First-principles data

r2SCAN+SOC run on Sr5Sb3F (I4/mcm) finished: spin splitting ΔE_VB = 0.00 meV, VB spin-splitting coefficient α = 0.00 eV Å, conduction band spin-splitting energy = 0.00 meV, conduction-band spin-splitting coefficient α = 0.00 eV Å
r2SCAN+rVV10 run on Ag2RbSbCl6 (R3) finished: E_form = -1.14 eV/atom
r2SCAN+rVV10 shifted to the HSE06 gap run on PuAcRb2S4 (P2/m) finished: calculated absorption onset relative to the band gap = 0.59 eV, photon energy hν at the 10 per micron onset of direct absorption = 4.22 eV, absorption coefficient at 589 nm from direct transitions = 0.00 per μm, theoretical maximum power conversion efficiency of a 0.5 μm thick solar cell from direct absorption = 6.0 %
DFT-r2SCAN run on ZnNi2Fe (I4/mmm) finished: Fe 3d partial density of states at the Fermi level per eV per Fe atom = 0.27, Ni 3d partial density of states at the Fermi level per eV per Ni atom = 0.24, Zn 3d partial density of states at the Fermi level per eV per Zn atom = 0.008
r2SCAN+rVV10 shifted to the HSE06 gap run on C20H40N4P2 (P-1) finished: refractive index at 589 nm in a direction 21° from the a axis = 1.67, n (λ = 589 nm, E at 19° to b) = 1.73, index of refraction at 589 nm for light polarized 34° from the c-axis = 1.77
r2SCAN+rVV10 run on C17H15ClN2O5 (P-1) finished: effective electron mass at 9° to the b* axis = 42 m_e
r2SCAN+rVV10 run on Pt3RhBa8 (R-3m) finished: bare Drude plasma energy = 2.48 eV, minimum Drude plasma frequency over polarization directions = 2.30 eV, lowest plasmon frequency = 6.53 eV, percentage of solar radiation absorbed by an opaque slab = 57 %, visible light transmission (VLT) through a 10 nm film = 46 %, width of the hyperbolic frequency range = 0.00 eV
DFT-r2SCAN run on Ag2ZnGa2 (Cmc21) finished: average QTAIM atomic volume of Ag = 18.6 Å³, average QTAIM atomic volume of Zn = 14.9 Å³, average QTAIM atomic volume of Ga = 16.4 Å³
DFT-r2SCAN run on Zn2FeZr (Cmcm) finished: free-carrier plasma frequency = 3.08 eV, √⟨v_F²⟩ = 2.90 ×10⁵ m/s, ρλ = 16.5 ×10⁻¹⁶ Ω m², ħω_p,min = 2.62 eV, largest intraband plasma frequency = 3.62 eV, resistivity–mean free path product along the best axis = 12.6 ×10⁻¹⁶ Ω m²
DFT-r2SCAN run on FeMn8Nb3 (P3m1) finished: DOS at the Fermi level = 0.65 per eV per atom
DFT-r2SCAN run on Cu4I2BrCl (I-42m) finished: hull distance = 53 meV/atom, cohesive energy E_c = 2.89 eV/atom, mass density = 5.38 g/cm^3, formation energy with SOC = -0.291 eV/atom
DFT-r2SCAN run on HfFeRuGa (I-4m2) finished: average QTAIM atomic volume of Hf = 12.7 Å³, average QTAIM atomic volume of Fe = 13.6 Å³, average QTAIM atomic volume of Ru = 19.0 Å³, average QTAIM atomic volume of Ga = 13.6 Å³
DFT-r2SCAN run on Ga3Na8RbP6 (Pnma) finished: energy separation ΔE to the next valence band = 0.00 eV
r2SCAN+U run on NbFeCa2O6 (P2_1/c) finished: logarithmic volume derivative of the magnetic moment = 0.05, K = 175 GPa
DFT-r2SCAN run on Y4Pd12Al (Im-3m) finished: shear modulus of elasticity = 45.0 GPa, Young's modulus of elasticity = 122 GPa, Poisson's ratio (μ) = 0.35, mass density = 9.36 g/cm^3, K = 138 GPa, universal elastic anisotropy index = 0.00
DFT-HSE06 run on YCmCl6 (C2) finished: calculated E_g (direct) = 5.77 eV, calculated band gap including spin-orbit coupling = 5.17 eV